DFT results

| Compound | Symmetry | Case | Theory | Remark | Result |
|---|---|---|---|---|---|
| a Si vacancy near the interface of SiO2 on 4H-SiC(1-100) | - | 5.5 Å into the 4H-SiC from interface 1, at a site bonded to 4 C | DFT-HSE06 | one site in one model; the defect moves or rebonds away from this site | net spin moment (charge state +1) 1 μB; shortest distance across the vacancy, C-C (charge state +1) 1.56 Å; largest Hirshfeld spin of one atom, on C (charge state +1) 0.48 μB |
| pristine Mo(110) | - | N atom (in C3H11AlN; bonded to 3 C and Al) of reacted AlH3(NMe3) (split into C3H11AlN (on Mo) and H (on Mo)), adsorbed at a surface density of 0.89 × 10¹⁴ per cm² | r2SCAN on r2SCAN+rVV10 geometries | other products may be lower; the hole is probably overscreened in this small cell | Bader charge of N (with the core hole, counting its charge) -1.23 e; adsorbate's gain of Bader electrons with the core hole (which overstates the charge transfer) 0.69 |
| amorphous 4:2:3 indium-gallium-zinc oxide | - | O atom (bonded to 4 In; 2.87 Å from the defect) at an O vacancy holding one H (charge -1; as H on metal; the missing O was bonded to 1 In, 1 Ga and 2 Zn; nearest metals Ga at 1.7 Å, Zn at 1.9 Å, Zn at 1.9 Å, In at 2.6 Å and Ga at 3.2 Å) | DFT-r2SCAN | not checked against measurements; a learned potential made the glass; metals trap two of the electrons, and in HSE06 such forms are almost never as stable as charge +1; without the cell's charged background, about 0.2 eV higher per unit of positive charge; with the core hole its sign may differ | initial-state O 1s binding-energy shift (relative to its element's mean in the defect-free film) -0.03 eV; initial-state O 1s binding-energy shift (relative to the same atom without the defect) -0.03 eV |
| α-AlF3(01-12) at the pentacoordinated surface site | - | reaction Al* + 3 F* + 2 Hdmae(g) → Al vacancy + AlF(dmae)2(g) + 2 HF(g) (dmae = 2-dimethylaminoethoxide) at a top Al atom (originally bonded to 5 F), 1.92 nm² surface cell | RPBE//r2SCAN+rVV10 | r2SCAN+rVV10 missed its lab check on which materials etch | overall reaction energy per atom removed 3.08 eV |
| single Bi atom adsorbed on Pt(100) | - | - | transition-state theory on PBEsol with r2SCAN+rVV10's prefactor | the same calculation in r2SCAN+rVV10 missed its lab check on barriers | rate per path of hopping in the easiest direction (25 °C) 1.5e-06 s⁻¹; rate per path of hopping in the easiest direction (100 °C) 0.0063 s⁻¹; rate per path of hopping in the easiest direction (250 °C) 88 s⁻¹; rate per path of hopping in the easiest direction (400 °C) 17000 s⁻¹ |
| α-cristobalite SiO2(101) with 4.9 single silanols per nm² | - | band of the O-H stretch of hydrogen-bonded OH bonded to Hf and Si (one mode per cell) at the reacting site before the step O-HfI3* + NH3 → O-HfI2(NH2)* + HI (earlier: HfI4 binds at O-H and loses I as HI), 1.6 nm² cell | DFT-PBEsol | not checked against measurements | infrared intensity (per cell, field normal to the surface) 8.8 km/mol |
| amorphous In-Ga-Zn oxide (In:Ga:Zn = 1:3:6) | - | O atom (bonded to 1 Ga and 3 Zn at 1.85 to 2.08 Å), defect-free, quenched sample 6 | r2SCAN with semicore states | such values missed their lab check; a learned potential made the glass | quadrupole coupling C_Q of ¹⁷O -4.02 MHz |
| H_i in a-In-Si-O (In:Si = 14:1) | - | averaged over 7 sites with 3 In around the site, EF at the CBM, relative to ½H2 | DFT-HSE06 | a learned potential made the glass; not checked against measurements | formation energy (charge -1, counting only the hydride at -1) 1.72 eV |
| aqueous Sn–O cleavage intermediate of Sn(OH)2F-OSn(OH)3 (cluster model for SnO2) with HCl as the attacking reagent | - | 3 further explicit waters, etchant at 1 mol/L, its parts already together, a path on which the metal first binds the new group; at this point: with the bond whole and a new group other than water on the metal | B3LYP-D4/C-PCM | - | Sn-O distance (bond to the leaving group) 2.139 Å; Sn-Cl distance (new bond) 2.436 Å; angle between the new bond and the bond to the leaving group 93 degrees |
| gallium zinc oxide (amorphous, 1 Ga per 5 Zn) | - | Zn atom (with a share of the trapped electrons; neighbours O at 1.96, 1.99 and 2.07 Å; nearest metal Zn at 2.43 Å; 3.03 Å from the defect) at interstitial H (charge -1; as a hydroxyl; nearest metals Zn at 2.2 Å, Zn at 2.4 Å, Zn at 2.4 Å, Zn at 2.4 Å and Zn at 2.8 Å) | DFT-r2SCAN | not checked against measurements; a learned potential made the glass; it may ionize in a larger cell; metals trap two of the electrons, and in HSE06 such forms are almost never as stable as charge +1; includes a lasting rearrangement of the glass; without the cell's charged background, about 0.2 eV higher per unit of positive charge; with the core hole its sign may differ | initial-state Zn 1s binding-energy shift (relative to its element's mean in the defect-free film) 0.18 eV; initial-state Zn 1s binding-energy shift (relative to the same atom without the defect) 0.35 eV |
| aqueous cleavage of the Si-Si bond of SiF3-SiH2PH2 (a cluster model of phosphorus-doped silicon) by water | - | associative mechanism, in pure water, 3 extra water molecules treated explicitly | PBE0-D3(BJ)/SMD//B3LYP-D4 | this method missed its lab check; the change with temperature is unreliable | log10 of the Eyring rate per bond in s⁻¹ (80 °C, in pure water) -1.3; log10 of the Eyring rate per bond in s⁻¹ (160 °C, in pure water) -0.2 |
| HfSiO4 | I41/amd | La on Hf's site next to Ti on Hf's site, charge +1, spin 1, about C1 symmetry, nucleus: O with 1 Si at 1.66 Å and 2 Hf at 2.20 to 2.29 Å, 8.21 Å from the atom with the most spin | r2SCAN on HSE06 geometries | - | net spin on the atom (in its Voronoi cell) 0.340 electrons |
| 4H-SiC | - | lanthanum dopant on a carbon site (La_C), 4H polytype, C site of h type, +2 charge state, 1 unpaired electron, La moved off the substitutional position | DFT-HSE06 | from a small supercell, whose images affect the defect strongly | on-site force constant of La (softest direction) 14.5 eV/Å²; on-site force constant of La (intermediate direction) 16.0 eV/Å²; on-site force constant of La (stiffest direction) 18.7 eV/Å² |
| β-Si3N4(0001) (clean, reconstructed surface) | - | recoil ejection of Si from the surface, Si bound to the surface by 3 Si-N bonds and 0.66 Å lower than the top atom of the slab, kicked 25° off the outward normal along a random unobstructed azimuth, 1.50 nm² lateral cell, 0 K | DFT-r2SCAN | not checked against measurements | frozen-atom removal energy (to take neutral Si far away with every atom frozen) 13.12 eV |
| platinum in place of an zirconium atom in amorphous Zr41Si11N48 | - | avg. over sites | RPBE on r2SCAN geometries | not checked against measurements; a learned potential made the glass; some hops differ from the host atom's; only 1 site gave a value; sites were chosen for an easy hop of the host's atom | binding energy to a neighbouring Zr vacancy (positive if they attract) -0.80 eV; activation energy of the vacancy hop relative to Zr's own (barrier difference less binding) -0.80 eV |
| rutile SnO2 | - | manganese dopant on a tin site (Mn_Sn), charge +1, spin 2, about C2v symmetry, nucleus: Sn with 6 O at 2.06 to 2.09 Å, 3.16 Å from the atom with the most spin, mean of 2 alike | DD-PBE0 on HSE06 geometries | - | net spin on the atom (in its Voronoi cell) 0.006 electrons |
| indium zinc oxide (amorphous, 1 In per 2 Zn) | - | O atom (bonded to 1 In and 2 Zn; 3.99 Å from the defect) at an O vacancy holding one H (charge +1; as H on metal; the missing O was bonded to 1 In and 3 Zn; nearest metals Zn at 1.7 Å, Zn at 2.0 Å, Zn at 2.3 Å, In at 2.8 Å and In at 3.1 Å) | HSE06 on r2SCAN geometries | such values missed their lab check; a learned potential made the glass; includes a lasting rearrangement of the glass | quadrupole coupling C_Q of ¹⁷O 4.56 MHz |
| wurtzite GaN | P6_3mc, hexagonal | nitrogen monovacancy adjacent to an oxygen dopant on a nitrogen site (V_N–O_N), charge +1, spin 1/2, about Cs symmetry, nucleus: N with 4 Ga at 1.94 to 1.97 Å, 1.96 Å from the atom with the most spin, mean of 2 alike | DFT-HSE06 | - | isotropic ¹⁴N hyperfine coupling a 8.37 MHz; axial ¹⁴N hyperfine coupling b (A∥ = a + 2b) 1.09 MHz; quadrupole coupling eQVzz/h of ¹⁴N 0.70 MHz; field-gradient asymmetry η 0.57; net spin on the atom (in its Voronoi cell) 0.022 electrons; net s spin on the atom (in its PAW sphere) 0.003 electrons |
| diamond-cubic Ge | Fd-3m, cubic | substitutional silicon adjacent to substitutional sulfur (Si_Ge–S_Ge), at the measured lattice, charge +1, spin 1/2, about Cs symmetry, nucleus: Ge with 4 Ge at 2.42 to 2.44 Å, 2.42 Å from the atom with the most spin | r2SCAN on HSE06 geometries | the isotropic part lacks core polarization | isotropic ⁷³Ge hyperfine coupling a -1.32 MHz; axial ⁷³Ge hyperfine coupling b (A∥ = a + 2b) -1.34 MHz |
| c-Si | - | monovacancy adjacent to substitutional bismuth (V_Si–Bi_Si), ground-state configuration in each charge state | DFT-HSE06 | the spin is unsure | lowest principal value of the elastic dipole (positive if it expands the crystal) (charge -1, Fermi level at the valence band top) -1.6 eV; middle principal value of the elastic dipole (positive if it expands the crystal) (charge -1, Fermi level at the valence band top) -1.6 eV; highest principal value of the elastic dipole (positive if it expands the crystal) (charge -1, Fermi level at the valence band top) -0.1 eV |
| rock-salt SrO supercell with 2 of its 16 Sr atoms replaced by Ba | - | one quasi-random cell, stress-free, space group Fmmm, pseudocubic axes a ≤ b ≤ c | DFT-PBEsol | the same calculation in r2SCAN+rVV10 missed its lab check | soft-mode frequency along a 168 cm-1; soft-mode frequency along b 168 cm-1; soft-mode frequency along c 165 cm-1; soft-mode share of the ionic permittivity along a 0.34; soft-mode share of the ionic permittivity along b 0.34; soft-mode share of the ionic permittivity along c 0.68 |
| RhCl(PF3)2* → Rh(PF3)2* + Cl* on Rh(211) precovered with 11.2 B/nm² | - | surface cell area 1.78 nm² | r2SCAN+rVV10//rev-vdW-DF2 | the same calculation in rev-vdW-DF2 missed its lab check on clean surfaces' barriers; the surface itself rearranges; only an estimate, as no saddle converged; the slab's lower magnetic state isn't used | energy of the transition state relative to the gas-phase reactant -4.35 eV |
| the reaction Si2H6* → SiH3SiH2* + H* on Si-terminated Mo3Si(110) precovered with 17.7 F per nm² | - | 1.35 nm² cell | harmonic transition-state theory on r2SCAN+rVV10//rev-vdW-DF2 | the same calculation in rev-vdW-DF2 missed its lab check on clean surfaces' barriers; the surface itself rearranges; it may split as it lands; the layer rearranges into a higher form than its reference, and a lower one may exist | log10 of the forward rate constant in s⁻¹ (200 °C) -18.3; log10 of the forward rate constant in s⁻¹ (300 °C) -13.3; log10 of the forward rate constant in s⁻¹ (400 °C) -9.7 |
| gallium zinc oxide (amorphous, 5 Ga per 1 Zn) | - | Ga atom (bonded to 4 O; 3.06 Å from the defect) at interstitial H (charge +1; as a hydroxyl; nearest metals Ga at 2.5 Å, Ga at 2.6 Å, Ga at 3.1 Å, Ga at 3.4 Å and Ga at 3.5 Å) | DFT-r2SCAN | such values missed their lab check; a learned potential made the glass; the sign means little, as η is near 1 | quadrupole coupling C_Q of ⁷¹Ga 20.2 MHz; field-gradient asymmetry η 0.93 |